Computed values

1. MnTeO3 in Pnma, no. 62, T/K = 300: r2SCAN+U grain-interior phonon thermal conductivity parallel to a at 100 nm grain size 1.8 W/mK, lattice thermal conductivity κL of an individual 100 nm crystallite along the b axis 2.4 W/mK, grain-interior phonon thermal conductivity parallel to c at 100 nm grain size 1.8 W/mK
2. MgGaAlO4 in P4_122, no. 91, T/K = 300: r2SCAN grain-interior phonon thermal conductivity parallel to a at 100 nm grain size 9.6 W/mK, lattice thermal conductivity κL of an individual 100 nm crystallite along the b axis 9.6 W/mK, grain-interior phonon thermal conductivity parallel to c at 100 nm grain size 11 W/mK
3. monoclinic PrNbO4, T/K = 600: r2SCAN grain-interior phonon thermal conductivity parallel to a at 100 nm grain size 1.9 W/mK, lattice thermal conductivity κL of an individual 100 nm crystallite along the b axis 1.6 W/mK, grain-interior phonon thermal conductivity parallel to c at 100 nm grain size 2.1 W/mK
4. Na2CeCdO4 in P2/m, at 300 K: r2SCAN grain-interior phonon thermal conductivity parallel to a at 100 nm grain size 2.5 W/mK, lattice thermal conductivity κL of an individual 100 nm crystallite along the b axis 3.5 W/mK, grain-interior phonon thermal conductivity parallel to c at 100 nm grain size 1.8 W/mK
5. RbCaAs in P4/nmm, at 600 K: r2SCAN+rVV10 grain-interior phonon thermal conductivity parallel to a at 100 nm grain size 0.95 W/mK, lattice thermal conductivity κL of an individual 100 nm crystallite along the b axis 0.95 W/mK, grain-interior phonon thermal conductivity parallel to c at 100 nm grain size 0.42 W/mK
6. Ca11Fe2N10 in Cm, no. 8, T/K = 300: r2SCAN grain-interior phonon thermal conductivity parallel to a at 100 nm grain size 3.1 W/mK, lattice thermal conductivity κL of an individual 100 nm crystallite along the b axis 2.1 W/mK, grain-interior phonon thermal conductivity parallel to c at 100 nm grain size 1.5 W/mK
7. NiHfF6 in R-3, no. 148, T/K = 600: r2SCAN+U grain-interior phonon thermal conductivity parallel to a at 100 nm grain size 1.9 W/mK, lattice thermal conductivity κL of an individual 100 nm crystallite along the b axis 1.9 W/mK, grain-interior phonon thermal conductivity parallel to c at 100 nm grain size 2.4 W/mK
8. In3AsS3 in Cm, no. 8, T/K = 300: r2SCAN+rVV10 grain-interior phonon thermal conductivity parallel to a at 100 nm grain size 1.5 W/mK, lattice thermal conductivity κL of an individual 100 nm crystallite along the b axis 2.7 W/mK, grain-interior phonon thermal conductivity parallel to c at 100 nm grain size 1.1 W/mK